According to PBE+D3(BJ), trigonal In$_2$GaAlO$_4$ (P$\bar{3}$m1) has a volume of 12 Å³ per atom.

At the PET-OMat-S (machine-learned potential) level, Bi$_2$O$_2$Se (I4/mmm) (+0.75% axial strain in the [001] direction) shows a lowest optical phonon at the zone centre (negative if imaginary) of 16.53 cm⁻¹.

According to WC, LiPt$_2$Fe (P4/mmm) (remark: not the ground state) has a theoretical band gap of 0.0 eV.

According to GGA-PBE, Al$_2$GaInO$_6$ (R3) has an elastic constant C13 of 100.4 GPa, an elastic constant C33 of 316.3 GPa, an elastic constant C44 of 74.09 GPa, a Poisson's ratio (Hill average) of 0.294, a longitudinal speed of sound in a polycrystal of 7.542 km/s and a transverse speed of sound in a polycrystal of 4.074 km/s.

At the GGA-PBEsol level, ordered Ga$_{0.75}$Al$_{0.25}$Sb (Cm) (under biaxial strain of +2.4% in the (001) plane) shows a volume of 30 Å³ per atom.

According to RPBE, Al$_6$N$_5$Sb (P3m1) has a density of states within about 0.4 eV of the Fermi level of 0.103 states/eV per atom.

At the PET-OMat-S (machine-learned potential) level, ZrNiGe2 (Immm) shows a volume of 17 Å³ per atom.

According to HSE06@PBE, B$_2$NP (Pmm2) has a theoretical band gap of 2.0 eV.